HSE gives the Sr_{Hf}–Sr_{Hf} center in o-HfO2 (#29) (charge 0, spin 1, about C1 symmetry, nucleus: Sr with 8 O at 2.32 to 3.02 Å, part of the defect, 2.32 Å from the atom with the most spin) (remark: the electron may be partly the host's own; the isotropic part lacks core polarization) a ⁸⁷Sr A-tensor principal component with the smallest absolute value of -6.80 MHz, a ⁸⁷Sr hyperfine principal value A2 (ordered by magnitude) of -9.28 MHz and a ⁸⁷Sr hyperfine principal component Azz (largest in magnitude) of -18.3 MHz.